Calculated properties

* amorphous SiO2 with 4.1 OH per nm², reaction MoF6 → MoF5* + F* at a full inhibitor layer of (dimethylamino)trimethylsilane (bound by SiMe3(NMe2) + H* → SiC3H9* + C2H7N; 2.8 per nm²), 1.45 nm² cell, gas at 10 Pa: transition-state theory on r2SCAN+rVV10 (remark: not checked against measurements; from a constrained structure, not a true saddle; includes a rearrangement of the surface; one patch of a glass that a learned potential made; the slab has a lower form; with estimated vibrations) log10(A / s⁻¹) for the reaction from the adsorbed state at 400 °C 12.4, log10 of the rate constant from the adsorbed state in s⁻¹ at 400 °C 5.3
* bare TiN(100), reaction Ru(tmm)(CO)3 → Ru(tmm)(CO)2* + CO* (Ru(tmm)(CO)3 = tricarbonyl(trimethylenemethane)ruthenium) at a full inhibitor layer of 1,2,4-triazole (bound by triazole → C2H2N3* + ½ H2; 5.6 per nm²), 1.78 nm² cell, gas at 10 Pa: transition-state theory on r2SCAN+rVV10 (remark: not checked against measurements; from a constrained structure, not a true saddle; with estimated vibrations) log10(A / s⁻¹) for the reaction from the adsorbed state at 250 °C 11.3, log10 of the rate constant from the adsorbed state in s⁻¹ at 250 °C -28.3
* clean (0001) facet of Ru, reaction [C6H17N2Si]* + Ru(dmbd)(CO)3 → [C6H17N2Si]Ru(dmbd)(CO)2* + CO (Ru(dmbd)(CO)3 = tricarbonyl(2,3-dimethylbutadiene)ruthenium) at a full inhibitor layer of bis(dimethylamino)dimethylsilane (bound by SiMe2(NMe2)2 → SiC6H17N2* + ½ H2; 1.9 per nm²), surface cell area 1.57 nm², p = 10 Pa: transition-state theory on r2SCAN+rVV10 (remark: not checked against measurements; an unconfirmed saddle; with estimated vibrations) log10(A / s⁻¹) for the reaction from the adsorbed state at 250 °C 11.7, log10 of the rate constant from the adsorbed state in s⁻¹ at 250 °C -3.4
* a-Al2O3 (7.2 OH/nm²), reaction MoCl5 → MoCl4* + Cl* at a full inhibitor layer of 1-octanethiol (bound by OctSH + OH* → C8H17S* + H2O; 4.5 per nm²), less one molecule per cell,, surface cell area 1.11 nm², p = 10 Pa: transition-state theory on r2SCAN+rVV10 (remark: not checked against measurements; from a constrained structure, not a true saddle; one patch of a glass that a learned potential made; the slab has a lower form; with estimated vibrations) log10(A / s⁻¹) for the reaction from the adsorbed state at 400 °C 13.2, log10 of the rate constant from the adsorbed state in s⁻¹ at 400 °C 2.8
* clean (110) facet of Mo, reaction MoOF4 → MoF4* + O* at a full inhibitor layer of acetylacetone (enol) (bound by Hacac → C5H7O2* + ½ H2; 3.3 per nm²), surface cell area 1.54 nm², p = 10 Pa: transition-state theory on r2SCAN+rVV10 (remark: not checked against measurements; each molecule is taken to wait as the bound ion; from a constrained structure, not a true saddle; the adsorbed precursor is ionized, so this holds only at about one per cell; with estimated vibrations) log10(A / s⁻¹) for the reaction from the adsorbed state at 400 °C 12.0, log10 of the rate constant from the adsorbed state in s⁻¹ at 400 °C 3.8
* clean (110) facet of W, reaction Hf(MeCp)2Me(OMe) → Hf(MeCp)2(OMe)* + Me* (Hf(MeCp)2Me(OMe) = methoxo(methyl)bis(methylcyclopentadienyl)hafnium) at a full inhibitor layer of 3-hexyne (bound by hexyne → C6H9* + ½ H2; 3.4 per nm²), less one molecule per cell,, surface cell area 1.48 nm², p = 10 Pa: transition-state theory on r2SCAN+rVV10 (remark: not checked against measurements; from a constrained structure, not a true saddle; with estimated vibrations) log10(A / s⁻¹) for the reaction from the adsorbed state at 250 °C 9.7, log10 of the rate constant from the adsorbed state in s⁻¹ at 250 °C -9.8
* amorphous HfO2 with 6.7 OH per nm², reaction C3H9Si* + H2O → C3H10OSi + H* at a full inhibitor layer of methoxytrimethylsilane (bound by SiMe3(OMe) + H* → SiC3H9* + CH4O; 2.5 per nm²), 1.19 nm² cell, gas at 10 Pa: transition-state theory on r2SCAN+rVV10 (remark: this method missed its lab check on layers' densities and losses; one patch of a glass that a learned potential made; with estimated vibrations) log10(A / s⁻¹) for the reaction from the adsorbed state at 250 °C 12.4, log10 of the rate constant from the adsorbed state in s⁻¹ at 250 °C -7.5
* a-Ta2O5 (4.7 OH/nm²), reaction AcOH → OAc* + H* (by O-H scission; AcOH = acetic acid), surface cell area 1.27 nm², p = 10 Pa: transition-state theory on r2SCAN+rVV10 (remark: this method missed its lab check on sticking probabilities; one patch of a glass that a learned potential made; the slab has a lower form; with estimated vibrations) log10(A / s⁻¹) for the reaction from the adsorbed state at 250 °C 12.4, log10 of the rate constant from the adsorbed state in s⁻¹ at 250 °C 9.2